| compound | symmetry | case | method | remark | result |
|---|---|---|---|---|---|
| Co3GaGe2 | P6/mmm | (20-21) surface | DFT (r2SCAN) | - | surface energy 1.7 J/m² |
| RbTlZrSe3 | P21/m | - | hybrid DFT (HSE06) | - | calculated band gap 1.5 eV |
| IrB₃ (iridium boride) | P6₃/mmc | - | DFT (r2SCAN) | - | net moment 0.0 μB per atom |
| Ti-W-Al compound TiWAl₆ | P4/mmm | (110) surface plane | DFT (r2SCAN) | - | work function 4.1 eV |
| Ba₆Sc₂Al₄O₁₅ (barium scandium aluminum oxide) | P2/c | - | DFT (r2SCAN) | - | density 5.19 g/cm³; energy above competing phases -11 meV/atom; cohesive energy 6.18 eV/atom |
| full-Heusler Li₂TlBi | - | (111) surface plane | r²SCAN+rVV10 | - | surface energy 0.5 J/m² |
| double perovskite Ba₂TmNbO₆ | - | (100) surface plane | band alignment in G0W0 (on r²SCAN's bands) | 4f levels left out | ionisation energy by G0W0 at the most stable face 6.05 eV; electron affinity by G0W0 at the most stable face 1.07 eV |
| ZrTi₂N₄ (zirconium titanium nitride) | Cmcm | - | DFT (r2SCAN) | - | net moment 0.0 μB per atom |
| L12 ScGa₃ | - | (221) surface plane | DFT (r2SCAN) | - | surface energy 1.0 J/m² |
| LaCu₂O₄ (lanthanum copper oxide) | C2/c | - | hybrid DFT (HSE06) | the magnetic order is undecided | net moment 0.0 μB per atom |
| ordered Cs₁.₅K₃.₅Au | Cmmm | - | DFT (r2SCAN) | - | density 2.13 g/cm³; energy above competing phases 54 meV/atom; cohesive energy 1.31 eV/atom; states at Fermi level 0.76 per eV per atom |
| Ca₁₅Cu₁₆FeO₃₂ (calcium copper iron oxide) | I4/mmm | - | r²SCAN+U | - | bulk modulus 137 GPa |
| Ni-Hf-Ga compound Ni₂HfGa | Fm3̄m | (110) surface plane, spin-restricted | DFT (r2SCAN) | - | surface energy 1.8 J/m² |
| Mn-Fe compound Mn₆Fe₇ | R3̄m | - | a learned potential, on slabs that it relaxed and DFT didn't | - | mean surface energy of the equilibrium shape, from slabs that a learned potential relaxed and DFT didn't 2.335 J/m²; share of the equilibrium shape on its main form of face, from slabs that a learned potential relaxed and DFT didn't 18 %; flatness of the equilibrium shape, from slabs that a learned potential relaxed and DFT didn't 1.01; elongation of the equilibrium shape, from slabs that a learned potential relaxed and DFT didn't 1; sphericity of the equilibrium shape, from slabs that a learned potential relaxed and DFT didn't 0.99 |
| Nb₁₀Ge₇ (niobium germanide) | P3̄1m | neutral missing Nb atom | DFT (r2SCAN) | - | change of the net moment by a vacancy 0.00 μB |
| LiLaSb (lithium lanthanum antimonide) | P6₃/mmc | - | r²SCAN+rVV10 | - | shear modulus 29 GPa; Young's modulus 74 GPa |
| β-sodium gallate | - | (100) surface plane | r²SCAN+rVV10 | - | semilocal electron affinity 2.94 eV; semilocal ionisation energy 6.46 eV |
| Cu₂In₂Te₃S | C2 | - | DFT (r2SCAN) | - | shear modulus 23 GPa; Young's modulus 60 GPa |
| langasite-type Ba₃Zn₃(TeO₆)(PO₄)₂ | - | (101̄0) surface plane | r²SCAN+rVV10 | - | surface energy 0.8 J/m² |
| Hf₄GaP (hafnium gallium phosphide) | P4/mcc | (101) surface plane | r²SCAN+rVV10 | - | work function 3.6 eV |
| MgBeTe2 | I-42d | - | DFT (r2SCAN) | - | volume 28 Å³ per atom |
| RbCuSe4 | P212121 | - | DFT (r2SCAN) | - | bulk modulus 17 GPa |
| Pt-Ga compound Pt₂Ga₃ | P3̄m1 | (011̄1) surface plane | RPBE | - | adsorption energy of CO by RPBE -0.63 eV |
| ScZr₃N₄ (scandium zirconium nitride) | Pm3̄m | - | DFT (r2SCAN) | - | surface energy of the lowest termination of the easiest face at the N-rich limit 1.45 J/m²; work function of the lowest termination of the easiest face at the N-rich limit 2.23 eV |
| AgMg2GaTe4 | I-42m | - | HSE06+D3 | - | energy of formation -0.6 eV per atom |
| Nb-Rh compound NbRh | P2/m | (100) surface plane | DFT (r2SCAN) | - | surface energy 2.4 J/m² |
| nickel antimony sulfide | P2₁3 | - | r²SCAN+rVV10 | - | bulk modulus 107 GPa |
| Ba₈LaRh₇F₄₀ (barium lanthanum rhodium fluoride) | P1̄ | - | DFT (r2SCAN) | - | volume 16 Å³ per atom |
| Cu₂Hg₃S₄ (copper mercury sulfide) | P2₁/c | - | DFT (r2SCAN) | - | density 6.91 g/cm³; energy above competing phases 67 meV/atom; cohesive energy 2.50 eV/atom |
| AuInF6 | P-1 | no spin | DFT (r2SCAN) | - | density 6.07 g/cm³; cohesive energy 3.29 eV/atom |
| TiV₂C₂ (titanium vanadium carbide) | Immm | dilute limit of F doping | DFT (PBEsol) | - | heat of solution of F on C's site -1.66 eV; heat of solution of F on C's site at saturation 2.75 eV; change of volume by one atom of F on C's site 0.5 Å³ |
| Fe₆Si₂B | P6̄2m | - | DFT (r2SCAN) | - | shear modulus 105 GPa; Young's modulus 270 GPa |